First-principles data

P incorporated in Si(001) at ε = +3.5% under Sb exposure with Δμ(Sb) = −0.44 eV by r²SCAN => surface energy 0.718 J/m², clearing potential -1.15 eV, distance to a phase boundary 0.64 eV, segregation energy -0.608 eV
Si incorporated in Ge(001) at ε = +1% under Bi exposure with Δμ(Bi) = −0.04 eV by LDA => surface energy 0.473 J/m², clearing potential -0.631 eV, mean surface stress -0.169 N/m, distance to a phase boundary 0.59 eV, segregation energy 0.0876 eV